{"compound": "FeRhS4", "space_group": "P21/c", "system": "(010) surface, 11.0 Å film", "method": "PET-OMat-S (machine-learned potential)", "surface energy σ [J/m2]": 0.5}